With r2SCAN+rVV10//rev-vdW-DF2, we obtain for the reaction MoCp2* → Mo(Cp)* + (Cp)* on Si-terminated hexagonal MoSi2(10-11) (remark: this method puts whole depositions too far uphill; the surface itself rearranges) a reaction energy relative to isolated adsorbed species, without coadsorbate interactions of 0.11 eV.
With rev-vdW-DF2, we obtain for the surface step Al(CH3CH(CH2)CH3)3(a) → Al(CH3CH(CH2)CH3)2(a) + CH3CH(CH2)CH3(a) over the Al-terminated (10-11) surface of Ni2Al3 (remark: this method puts whole depositions too far uphill) a reaction energy relative to isolated adsorbed species, without coadsorbate interactions of -0.86 eV.